With HSE06+BSE, we obtain for delafossite copper(I) aluminate [#166] ((112̄0) biaxial strain, ε = -3%) a binding energy of the first direct exciton of 0.502 eV, an optical gap (lowest bright exciton) of 3.410 eV and a real part of the complex refractive index at 589 nm with excitonic effects of 2.537.

With PBEsol, we obtain for Bi₂ZrCa [#166] (+1.2% uniaxial strain parallel to [11̄00]) an average DOS within approximately ±0.2 eV of the Fermi level of 0.277 states/eV per atom, a Fermi-surface average of vF of 5.722 10⁵ m/s, an energy difference ΔE with respect to the unstrained lattice of 0.664 meV atom⁻¹ and a uniaxial tensile stress (negative in compression) of 0.605 GPa.